- IrNi2Pt in R-3m: r²SCAN quadrupole coupling size (Ir) 143 MHz, highest NQR line (Ir) 71.7 MHz, field gradient Vzz (Pt) 4.18 ×10²¹ V/m², field gradient's asymmetry (Pt) 0.00
- FePtTa4 in P4/mcc: r²SCAN Curie temperature 202 K
- Pt3Au2Ga8 in Cmmm: r²SCAN field gradient Vzz (Au) 7.96 ×10²¹ V/m², field gradient's asymmetry (Au) 0.13, quadrupole coupling size (Au) 105 MHz, highest NQR line (Au) 52.8 MHz
- Ca3NS in C2/c: r²SCAN distance to the next valence band of its spin 0.03 eV
- IrMoNiV in Pmmm: r²SCAN quadrupole coupling size (Mo) 0.954 MHz, highest NQR line (Mo) 0.258 MHz
- Mo(110) on top of rock salt-structured ZrC(110): r²SCAN+rVV10 work of separation 4.24 J/m², work of adhesion (at most twice the metal's surface energy) 4.24 J/m², contact angle 75 degrees
- O7SnSrTa2 in I-4m2: HSE06 with spin–orbit coupling undoped conductivity over relaxation time (a, 600 K) 3.3e-05 ×10¹⁸ per Ω m s
- Pt5Rh in Cmmm: r²SCAN with spin–orbit coupling orbital moments (spins along b, Rh) 0.013 μB, orbital moments (spins along a, Rh) 0.026 μB
- Ba6PSn2 in P21/c: r²SCAN electrons per atom (filled shells, P 3p) 5.0, band centre from the valence band top (filled shells, P 3p) -1.62 eV
- film of MgGeAs2(110) on La2Si2O7(001): r²SCAN+rVV10 interface dipole 0.65 eV
- B3KO6Zn in P-1, T/K = 300: r²SCAN lattice thermal conductivity (a) 2.8 W/(m K), lattice thermal conductivity (b) 3.1 W/(m K), lattice thermal conductivity (c) 3.2 W/(m K)
- antiperovskite Mn3NPt in Pm-3m: r²SCAN with spin–orbit coupling orbital moments (spins along c, Mn) 0.007 μB, orbital moments (spins along a, Mn) 0.010 μB
- Cr4FeV5 in P4/mmm: r²SCAN with spin–orbit coupling magnetic anisotropy constant -0.059 MJ/m³, magnetic anisotropy energy -0.0047 meV per magnetic atom
- Fe2MnSi in P4/mmm: r²SCAN with spin–orbit coupling orbital moments (spins along c, Fe) 0.045 μB, orbital moments (spins along c, Mn) 0.013 μB, orbital moments (spins along a, Fe) 0.050 μB, orbital moments (spins along a, Mn) 0.021 μB
- AgCe3K4S8 in R-3m: r²SCAN+rVV10 field gradient Vzz (Ag) 2.83 ×10²¹ V/m², field gradient's asymmetry (Ag) 0.00
- CuP3Si2 in Cc: GW (G0W0@r²SCAN) calculated least direct gap 1.05 eV, calculated band gap with spin-orbit coupling 1.05 eV, calculated least direct gap with spin-orbit coupling 1.05 eV